First-principles data

| formula | space group | theory | formation energy per atom [eV per atom] |
|---|---|---|---|
| trigonal Ni16LiSi24Te8 | #156 | DFT-r2SCAN | -0.3 |